Computed values

SnSi5 (Imm2) | r2SCAN (remark: doubtful) | electron band mass: 0.26 mₑ
LiZnSH (R-3m) | optB88-vdW | electron band mass: 0.61 mₑ